Computed values

[PBEsol] NaIrS2 (P-3m1, #164), (10-10) face, film thickness 15.7 Å: surface energy = 0.91 J/m²
[PBEsol] MnP-type FeAs (Pnma, #62), (001) face, film thickness 11.8 Å (remark: not the ground state): surface energy = 1.87 J/m²
[r²SCAN] Mg4AgGa5 (P4/mmm, #123), (110) face, film thickness 8.5 Å: surface energy = 0.74 J/m²
[LDA] MgRhIn2 (Cmcm, #63), (001) face, film thickness 4.2 Å (remark: doubtful: it includes the strain energy of another functional's geometry): surface energy = 1.29 J/m²
[r2SCAN+rVV10] NiAs-type CoS (P63/mmc), (10-10) surface, 5.7 Å film: surface energy = 0.87 J/m²
[r²SCAN] Ag2CuZn3 (Cmmm, #65), (010) face, film thickness 12.6 Å: surface energy = 1.19 J/m²
[PBEsol] Ca3IrSn3 (C2/m, #12), (110) face, film thickness 8.4 Å: surface energy = 0.92 J/m²
[BEEF-vdW] marcasite-type CoSe2, (010) face, film thickness 14.3 Å: surface energy = 0.41 J/m²
[rev-vdW-DF2] Rh4PdAl5 (P4/mmm, #123), (110) face, film thickness 6.3 Å (remark: doubtful: it includes the strain energy of another functional's geometry): surface energy = 1.96 J/m²
[PET-OMat-S (machine-learned potential)] mcbirneyite (Cu3V2O8), (001) face, film thickness 12.1 Å: surface energy = 0.43 J/m²
[MS-PBEl] CdSnAsSb (R3m), (11-20) surface, 4.4 Å film (remark: doubtful: it includes the strain energy of another functional's geometry): surface energy = 0.32 J/m²
[HSE06] Rh2AgZn3 (Cmmm), (010) surface, 6.3 Å film (remark: doubtful: it includes the strain energy of another functional's geometry): surface energy = 1.65 J/m²
[GAM] V2GaC (P6_3/mmc, #194), (11-20) face, film thickness 4.4 Å (remark: doubtful: it includes the strain energy of another functional's geometry): surface energy = 2.65 J/m²
[HSE06] Si4CGe3 (I-42m), (100) surface, 5.2 Å film (remark: doubtful: it includes the strain energy of another functional's geometry): surface energy = 1.35 J/m²
[HSE06] PtPd2Te6 (R-3, #148), (11-20) face, film thickness 10.5 Å (remark: doubtful: it includes the strain energy of another functional's geometry): surface energy = 0.36 J/m²
[PBEsol] Mn2TiS4 (Cm, #8), (010) face, film thickness 6.4 Å: surface energy = 0.91 J/m²
[HSE06] SnGe4Se2Te3 (R3m, #160), (11-20) face, film thickness 8.3 Å: surface energy = 0.18 J/m²
[PBEsol+D3] ordered In0.5Al0.5Sb (R3m, #160), (11-20) face, film thickness 9.0 Å (remark: doubtful: it includes the strain energy of another functional's geometry): surface energy = 0.66 J/m²
[vdW-DF3-opt1] NbRhPtCu (I-4m2, #119), (100) face, film thickness 7.8 Å (remark: doubtful: it includes the strain energy of another functional's geometry): surface energy = 2.79 J/m²
[r²SCAN] MoPt2 (Immm, #71), (001) face, film thickness 4.1 Å: surface energy = 2.61 J/m²
[rMS-RPBEl] ordered CdS0.5Se0.5 (Pmmn, #59), (100) face, film thickness 5.8 Å (remark: doubtful: it includes the strain energy of another functional's geometry): surface energy = 0.56 J/m²
[LDA] NiSe (P6_3/m, #176), (0001) face, film thickness 3.7 Å (remark: doubtful: it includes the strain energy of another functional's geometry): surface energy = 0.59 J/m²
[r²SCAN] Ca2Pd2Cu (Fdd2, #43), (100) face, film thickness 9.6 Å: surface energy = 1.10 J/m²
[HISS] NbMo4 (I4/m), (100) surface, 3.5 Å film (remark: doubtful: it includes the strain energy of another functional's geometry): surface energy = 3.32 J/m²